First-principles data

Task: estimate the r2SCAN result for Mn substituting for Cd (site 1 of 3) in Mg2Cd3Te5 (Cm) (1 in 9).
Answer: cell parameter a 15.26 Å, lattice parameter b 4.606 Å, length of lattice vector c 11.26 Å, average nearest-neighbor distance at the 4-coordinate dopant site 2.748 Å and lattice volume change on a per-atom basis -0.728 %

Task: estimate the r2SCAN result for a Pd dopant on a Ti site in InTi2N MAX phase (1 of 16 replaced).
Answer: cell parameter a 3.089 Å, length of lattice vector c 14.00 Å, average nearest-neighbor distance at the 3-coordinate dopant site 2.558 Å and lattice volume change on a per-atom basis 1.137 %

Task: estimate the r2SCAN result for SnGe3Si10 (R3m).
Answer: cell parameter a 3.929 Å and length of lattice vector c 67.75 Å

Task: estimate the PBEsol result for orthorhombic plutonium nickel carbide (PuNiC2) (Amm2).
Answer: cell parameter a 3.582 Å, lattice parameter b 4.501 Å and length of lattice vector c 5.931 Å

Task: estimate the HSE06 result for orthorhombic Ga4Se4TeS (Pmm2).
Answer: cell parameter a 7.162 Å, lattice parameter b 7.168 Å, length of lattice vector c 11.13 Å, mass density 4.386 g/cm^3, avg. NN distance r_NN 2.383 Å and average distance d_avg from Ga to the 4 nearest atoms 2.443 Å

Task: estimate the r2SCAN result for orthorhombic yttrium scandium nitride (YScN2) (Pmm2).
Answer: cell parameter a 4.719 Å, lattice parameter b 4.723 Å and length of lattice vector c 9.422 Å

Task: estimate the r2SCAN result for a Pb dopant on a vanadium site in Cr3Si-type NiV3 (1 of 24 replaced).
Answer: cell parameter a 4.673 Å, average nearest-neighbor distance at the 14-coordinate dopant site 2.796 Å and lattice volume change on a per-atom basis 2.422 %

Q: What does r2SCAN give for S substituting for As (site 2 of 3) in Ga7P3As3Sb (Imm2) (1 in 6)?
A: The cell parameter a is 4.017 Å, the lattice parameter b is 3.997 Å, the length of lattice vector c is 39.19 Å, the average nearest-neighbor distance at the 4-coordinate dopant site is 2.459 Å and the lattice volume change on a per-atom basis is 0.176 %.

Task: estimate the r2SCAN result for a W dopant on a Nb site (site 1 of 4) in monoclinic Ta-Nb compound Ta2Nb7 (C2/m) (1 of 28 replaced).
Answer: cell parameter a 13.65 Å, lattice parameter b 4.673 Å, length of lattice vector c 5.451 Å, average nearest-neighbor distance at the 8-coordinate dopant site 2.823 Å and lattice volume change on a per-atom basis -0.401 %

Q: What does HSE06 give for RbLiZnTe2 (I-4m2)?
A: The cell parameter a is 6.287 Å, the lattice parameter b is 6.287 Å, the length of lattice vector c is 15.31 Å, the mass density is 4.534 g/cm^3, the avg. NN distance r_NN is 2.957 Å and the average distance d_avg from Te to the 4 nearest atoms is 2.732 Å.

Task: estimate the r2SCAN result for a Fe dopant on an Ir site in ullmannite-type IrSbSe (1 of 8 replaced).
Answer: cell parameter a 6.219 Å, average nearest-neighbor distance at the 6-coordinate dopant site 2.552 Å and lattice volume change on a per-atom basis -0.544 %

Q: What does r2SCAN give for a Pb dopant on an In site in tetragonal InAgGeS4 (I-4) (1 of 5 replaced)?
A: The cell parameter a is 5.943 Å, the length of lattice vector c is 10.01 Å, the average nearest-neighbor distance at the 4-coordinate dopant site is 2.708 Å and the lattice volume change on a per-atom basis is 1.705 %.

Q: What does r2SCAN give for a Sn dopant on a Ti site (next to 2 C and 4 N) in orthorhombic HfTiCN (Pmm2) (1 of 8 replaced)?
A: The cell parameter a is 3.170 Å, the lattice parameter b is 4.465 Å, the length of lattice vector c is 6.358 Å, the average nearest-neighbor distance at the 6-coordinate dopant site is 2.257 Å and the lattice volume change on a per-atom basis is 1.757 %.

Q: What does r2SCAN give for a Mg dopant on a Fe site in tetragonal iron fluoride (FeF3) (I41/amd) (1 of 8 replaced)?
A: The cell parameter a is 7.277 Å, the length of lattice vector c is 10.32 Å, the average nearest-neighbor distance at the 6-coordinate dopant site is 1.979 Å and the lattice volume change on a per-atom basis is -1.089 %.

Task: estimate the r2SCAN+D3(BJ) result for Zr2SSe2Te (Cm).
Answer: cell parameter a 14.37 Å, lattice parameter b 3.801 Å, length of lattice vector c 6.582 Å, mass density 5.189 g/cm^3, avg. NN distance r_NN 2.658 Å and interaxial angle β in the conventional cell 117.2 deg

Task: estimate the r2SCAN result for a vanadium dopant on a Sn site in chalcopyrite SnZnAs2 (1 of 8 replaced).
Answer: cell parameter a 5.845 Å, length of lattice vector c 11.67 Å, average nearest-neighbor distance at the 4-coordinate dopant site 2.433 Å and lattice volume change on a per-atom basis -1.543 %

Q: What does r2SCAN give for Sr4Pt3P (Pmm2)?
A: The cell parameter a is 4.412 Å, the lattice parameter b is 4.424 Å and the length of lattice vector c is 10.99 Å.

Task: estimate the r2SCAN result for cubic In-Ni-Sn compound InNiSn (F-43m).
Answer: cell parameter a 6.168 Å

Q: What does r2SCAN give for rhombohedral sodium lanthanum selenide (NaLaSe2) (R-3m)?
A: The cell parameter a is 4.371 Å and the length of lattice vector c is 20.74 Å.
In the lab, NaLaSe2 (R-3m) shows a = 4.348, c = 20.79 Å (α-NaFeO2 type, hexagonal axes).

Task: estimate the r2SCAN result for a Zn dopant on a Cd site (site 2 of 2) in tetragonal beryllium cadmium sulfide (BeCd3S4) (I-42m) (1 of 12 replaced).
Answer: cell parameter a 5.614 Å, length of lattice vector c 11.01 Å, average nearest-neighbor distance at the 4-coordinate dopant site 2.357 Å and lattice volume change on a per-atom basis -1.661 %

Task: estimate the r2SCAN result for a Hg dopant on a Zn site in orthorhombic La-Pt-Zn compound LaPt4Zn (Cmmm) (1 of 6 replaced).
Answer: cell parameter a 5.525 Å, lattice parameter b 9.034 Å, length of lattice vector c 4.452 Å, average nearest-neighbor distance at the 8-coordinate dopant site 2.755 Å and lattice volume change on a per-atom basis 1.263 %

Task: estimate the r2SCAN result for a H dopant on an O site (site 3 of 9) in triclinic copper molybdenum oxide (Cu3Mo2O9) (P-1) (1 of 18 replaced).
Answer: cell parameter a 7.043 Å, lattice parameter b 7.844 Å, length of lattice vector c 7.945 Å, average nearest-neighbor distance at the 2-coordinate dopant site 1.722 Å and lattice volume change on a per-atom basis -2.666 %

Q: What does r2SCAN give for rhombohedral Pt-Ni compound PtNi3 (R-3m)?
A: The cell parameter a is 2.613 Å, the length of lattice vector c is 24.66 Å, the mass density is 12.68 g/cm^3, the avg. NN distance r_NN is 2.495 Å and the minimum interatomic distance is 2.456 Å.

Task: estimate the HSE06 result for monoclinic lanthanum gold oxide (LaAuO3) (P21/m).
Answer: cell parameter a 3.979 Å, lattice parameter b 6.587 Å and length of lattice vector c 6.181 Å